Crystal & System & Theory & Remark & Result \\
\hline
C substituting for O near the a-SiO$_{2}$/a-InGaZnO$_{4}$ interface & within non-crystalline InGaZnO$_{4}$, 1.7 Å from interface no. 1 & HSE06 & one site in one model; one charge is only metastable; includes a wider rearrangement of the stack; an unsure charge correction; its depth differs with its charge; this method missed its lab check & +6/+5 CTL referenced to the VBM of amorphous InGaZnO$_{4}$ 4.23 eV \\
single oxygen vacancy flanked by 2 N that substitute for 2 O, near the interface of amorphous Al$_{2}$O$_{3}$ on amorphous InGaZnO$_{4}$ & within non-crystalline Al$_{2}$O$_{3}$, 5.1 Å from interface no. 1 & HSE06 & one site in one model; includes a wider rearrangement of the stack; this method missed its lab check & +3/+2 CTL referenced to the VBM of amorphous InGaZnO$_{4}$ 1.88 eV \\
V_O + H near the interface of a-HfO$_{2}$ on a-InGaZnO$_{4}$ & within non-crystalline HfO$_{2}$, 1.1 Å from interface no. 1 & r2SCAN & one site in one model; one charge is only metastable; the passivant doesn't stay bonded at the defect; includes a wider rearrangement of the stack; its depth differs with its charge; the same calculation in HSE06 missed its lab check & +3/+2 CTL referenced to the VBM of amorphous InGaZnO$_{4}$ 4.81 eV \\